| Compound | Space group | System | Theory | Remark | Result | lab value |
|---|---|---|---|---|---|---|
| Cs$_2$ZnCl$_4$ | I4/mmm, No. 139 | - | PBEsol+D3 | - | formation energy -2.00 eV/atom | Cs2ZnCl4 (Pnma): formation enthalpy = -1340.5 kJ/mol (298.2 K, solution calorimetry) |
| BaTiO$_3$ | Amm2, No. 38 | applied [010]–[001] shear of +3% | rSCAN | - | calculated band gap 2.46 eV | BaTiO3 (perovskite): band gap = 3.2 eV (approximate, undoped) |
| HfZrTiTe5S | P1 | - | r2SCAN+rVV10 | - | density of states within about 0.4 eV of the Fermi level 0.344 states/eV per atom | - |
| Zn$_7$S$_2$Se$_2$Te$_3$ | R3m, No. 160 | - | DFT-r2SCAN | - | volume 24.2 Å³/atom | - |
| Hf$_2$PSe$_2$ | R$\bar{3}$m, No. 166 | - | r2SCAN+D3(BJ) | - | formation energy -1.51 eV/atom | - |
| MgHg$_5$S$_2$Te$_4$ | P3m1, No. 156 | at 6 gigapascals | DFT (LDA) | - | volume 27.4 Å³/atom | - |
| ScInS$_2$ | P6$_3$/mmc, No. 194 | (0001) in-plane biaxial strain of -4.5% | r2SCAN+rVV10 | - | calculated band gap 0.56 eV | - |
| B2 PdCu | - | - | DFT-HSE06 | without LO-TO splitting | highest zone-center phonon frequency 208 cm-1 | - |
| Co$_4$Pd$_5$ | I4/mmm, No. 139 | - | DFT-PBEsol | - | elastic constant C13 186.4 GPa; elastic constant C33 275.1 GPa; elastic constant C44 134.0 GPa; largest spin moment on one atom 1.952 μB; Poisson's ratio (Hill average) 0.315; longitudinal speed of sound in a polycrystal 5.412 km/s | - |
| V3Ag | Cmmm | on the lattice of Mo3Ag | vdW-DF-cx | - | density of states within about 0.2 eV of the Fermi level 1.220 states/eV per atom; mean Fermi velocity 2.452 10⁵ m/s | - |
| alpha-quartz SiO$_2$ | P3$_2$21, No. 154 | - | DFT-PBEsol | - | bulk modulus 29 GPa | bulk modulus = 36.6 GPa (quartz) |
| ScAuO$_2$ | R$\bar{3}$m, No. 166 | - | PBEsol+U | - | elastic constant C13 121.8 GPa; elastic constant C33 393.9 GPa; elastic constant C44 16.33 GPa; Poisson's ratio (Hill average) 0.375; longitudinal speed of sound in a polycrystal 5.036 km/s; transverse speed of sound in a polycrystal 2.253 km/s | - |
| Na$_2$Hf$_2$O$_5$ | C2/m, No. 12 | uniaxial strain ε = -0.75% along [100] | SOGGA | - | volume 16.1 Å³/atom | - |
| Zr$_4$In$_2$CO | P$\bar{3}$m1, No. 164 | - | DFT-PBEsol | - | elastic constant C33 221.8 GPa; elastic constant C44 79.10 GPa; Poisson's ratio (Hill average) 0.275; longitudinal speed of sound in a polycrystal 5.545 km/s; transverse speed of sound in a polycrystal 3.089 km/s; elastic Debye temperature 395.0 K | - |
| B2PAs | Pmc21 | - | DFT-PBEsol | - | lowest optical phonon at the zone centre (negative if imaginary) 137.6 cm⁻¹ | - |
| MgCd$_2$Zn$_2$S$_5$ | Imm2, No. 44 | (001) in-plane biaxial strain of +0.5% | DFT-PBEsol | - | volume 22.0 Å³/atom | - |